* monoclinic SrSnBr4 in P2/m, monoclinic: r2SCAN+rVV10 shifted to the HSE06 gap photon energy at which the direct absorption coefficient reaches 1 μm⁻¹ 3.66 eV, computed energy difference ΔE (absorption onset minus band gap) 0.34 eV, photon energy at which the direct absorption coefficient reaches 10 μm⁻¹ 4.20 eV, optical absorption coefficient for vertical transitions at a wavelength of 589 nm 0.00 per μm, ideal solar cell efficiency for a 0.5 μm thick absorber with direct absorption only 0.6 %
* monoclinic LiNpBr5 in C2/c, monoclinic: r2SCAN+rVV10 shifted to the HSE06 gap photon energy at which the direct absorption coefficient reaches 1 μm⁻¹ 3.12 eV, computed energy difference ΔE (absorption onset minus band gap) 0.24 eV, photon energy at which the direct absorption coefficient reaches 10 μm⁻¹ 3.51 eV, optical absorption coefficient for vertical transitions at a wavelength of 589 nm 0.00 per μm, ideal solar cell efficiency for a 0.5 μm thick absorber with direct absorption only 3.3 %
* monoclinic BSeF in C2/m, monoclinic: r2SCAN+rVV10 shifted to the HSE06 gap photon energy at which the direct absorption coefficient reaches 1 μm⁻¹ 3.69 eV, computed energy difference ΔE (absorption onset minus band gap) 0.85 eV, photon energy at which the direct absorption coefficient reaches 10 μm⁻¹ 4.84 eV, optical absorption coefficient for vertical transitions at a wavelength of 589 nm 0.00 per μm, ideal solar cell efficiency for a 0.5 μm thick absorber with direct absorption only 1.5 %
* monoclinic K4W2O6S2·3H2O in C2/c, monoclinic: r2SCAN shifted to the HSE06 gap photon energy at which the direct absorption coefficient reaches 1 μm⁻¹ 5.10 eV, computed energy difference ΔE (absorption onset minus band gap) 0.03 eV, photon energy at which the direct absorption coefficient reaches 10 μm⁻¹ 5.20 eV, optical absorption coefficient for vertical transitions at a wavelength of 589 nm 0.00 per μm, ideal solar cell efficiency for a 0.5 μm thick absorber with direct absorption only 0.0 %
* triclinic C2H7O2N3 in P-1, triclinic: r2SCAN+rVV10 shifted to the HSE06 gap photon energy at which the direct absorption coefficient reaches 1 μm⁻¹ 5.10 eV, computed energy difference ΔE (absorption onset minus band gap) 0.06 eV, photon energy at which the direct absorption coefficient reaches 10 μm⁻¹ 5.33 eV, optical absorption coefficient for vertical transitions at a wavelength of 589 nm 0.00 per μm, ideal solar cell efficiency for a 0.5 μm thick absorber with direct absorption only 0.0 %
* monoclinic MnGeF6 in P2_1/c, monoclinic: r2SCAN+U shifted to the HSE06 gap photon energy at which the direct absorption coefficient reaches 1 μm⁻¹ 5.86 eV, computed energy difference ΔE (absorption onset minus band gap) 0.69 eV, photon energy at which the direct absorption coefficient reaches 10 μm⁻¹ 6.69 eV, optical absorption coefficient for vertical transitions at a wavelength of 589 nm 0.00 per μm, ideal solar cell efficiency for a 0.5 μm thick absorber with direct absorption only 0.0 %
* zircon-type TbAsO4: r2SCAN shifted to the HSE06 gap (remark: 4f levels left out) photon energy at which the direct absorption coefficient reaches 1 μm⁻¹ 6.41 eV, computed energy difference ΔE (absorption onset minus band gap) 0.33 eV, photon energy at which the direct absorption coefficient reaches 10 μm⁻¹ 7.23 eV, optical absorption coefficient for vertical transitions at a wavelength of 589 nm 0.00 per μm, ideal solar cell efficiency for a 0.5 μm thick absorber with direct absorption only 0.0 %
* monoclinic C4H8MnN2O6 in C2/c, monoclinic: r2SCAN+U+rVV10 shifted to the HSE06 gap photon energy at which the direct absorption coefficient reaches 1 μm⁻¹ 4.91 eV, computed energy difference ΔE (absorption onset minus band gap) 0.09 eV, photon energy at which the direct absorption coefficient reaches 10 μm⁻¹ 6.76 eV, optical absorption coefficient for vertical transitions at a wavelength of 589 nm 0.00 per μm, ideal solar cell efficiency for a 0.5 μm thick absorber with direct absorption only 0.0 %
* La3MgGaSe7 in P63: r2SCAN+rVV10 shifted to the HSE06 gap photon energy at which the direct absorption coefficient reaches 1 μm⁻¹ 3.15 eV, computed energy difference ΔE (absorption onset minus band gap) 0.37 eV, photon energy at which the direct absorption coefficient reaches 10 μm⁻¹ 3.42 eV, optical absorption coefficient for vertical transitions at a wavelength of 589 nm 0.00 per μm, ideal solar cell efficiency for a 0.5 μm thick absorber with direct absorption only 3.0 %
* rhombohedral K2TlAl3F12 in R-3m, rhombohedral: r2SCAN shifted to the HSE06 gap photon energy at which the direct absorption coefficient reaches 1 μm⁻¹ 6.84 eV, computed energy difference ΔE (absorption onset minus band gap) 0.10 eV, photon energy at which the direct absorption coefficient reaches 10 μm⁻¹ 6.86 eV, optical absorption coefficient for vertical transitions at a wavelength of 589 nm 0.00 per μm, ideal solar cell efficiency for a 0.5 μm thick absorber with direct absorption only 0.0 %
* monoclinic K2ThCl6 in P2_1/c, monoclinic: r2SCAN+rVV10 shifted to the HSE06 gap photon energy at which the direct absorption coefficient reaches 1 μm⁻¹ 6.80 eV, computed energy difference ΔE (absorption onset minus band gap) 0.20 eV, photon energy at which the direct absorption coefficient reaches 10 μm⁻¹ 6.85 eV, optical absorption coefficient for vertical transitions at a wavelength of 589 nm 0.00 per μm, ideal solar cell efficiency for a 0.5 μm thick absorber with direct absorption only 0.0 %
* monoclinic CsNa2Fe3(P2O7)2Cl in C2/c, monoclinic: r2SCAN+U shifted to the HSE06 gap photon energy at which the direct absorption coefficient reaches 1 μm⁻¹ 5.52 eV, computed energy difference ΔE (absorption onset minus band gap) 1.28 eV, photon energy at which the direct absorption coefficient reaches 10 μm⁻¹ 6.07 eV, optical absorption coefficient for vertical transitions at a wavelength of 589 nm 0.00 per μm, ideal solar cell efficiency for a 0.5 μm thick absorber with direct absorption only 0.0 %
* monoclinic K6H2ClF3 in C2/m, monoclinic: r2SCAN shifted to the HSE06 gap photon energy at which the direct absorption coefficient reaches 1 μm⁻¹ 5.47 eV, computed energy difference ΔE (absorption onset minus band gap) 0.63 eV, photon energy at which the direct absorption coefficient reaches 10 μm⁻¹ 5.74 eV, optical absorption coefficient for vertical transitions at a wavelength of 589 nm 0.00 per μm, ideal solar cell efficiency for a 0.5 μm thick absorber with direct absorption only 0.0 %
* monoclinic NH4Ni(HCO2)Cl2 in C2/c, monoclinic: r2SCAN+U+rVV10 shifted to the HSE06 gap photon energy at which the direct absorption coefficient reaches 1 μm⁻¹ 5.22 eV, computed energy difference ΔE (absorption onset minus band gap) 0.88 eV, photon energy at which the direct absorption coefficient reaches 10 μm⁻¹ 5.44 eV, optical absorption coefficient for vertical transitions at a wavelength of 589 nm 0.00 per μm, ideal solar cell efficiency for a 0.5 μm thick absorber with direct absorption only 0.0 %
* RbCoBr3 in P63/mmc: r2SCAN+U+rVV10 shifted to the HSE06 gap photon energy at which the direct absorption coefficient reaches 1 μm⁻¹ 3.79 eV, computed energy difference ΔE (absorption onset minus band gap) 0.08 eV, photon energy at which the direct absorption coefficient reaches 10 μm⁻¹ 4.30 eV, optical absorption coefficient for vertical transitions at a wavelength of 589 nm 0.00 per μm, ideal solar cell efficiency for a 0.5 μm thick absorber with direct absorption only 0.3 %
* monoclinic C14H10ClN3S2 in P2_1, monoclinic: r2SCAN+rVV10 shifted to the HSE06 gap photon energy at which the direct absorption coefficient reaches 1 μm⁻¹ 3.84 eV, computed energy difference ΔE (absorption onset minus band gap) 0.01 eV, photon energy at which the direct absorption coefficient reaches 10 μm⁻¹ 3.85 eV, optical absorption coefficient for vertical transitions at a wavelength of 589 nm 0.00 per μm, ideal solar cell efficiency for a 0.5 μm thick absorber with direct absorption only 0.2 %